Calculated properties

Formula, Symmetry, Method, Formation energy [eV/atom]
MgZn4O5, C2/m, MACE-MPA-0+D3(BJ) (machine-learned potential), -1.78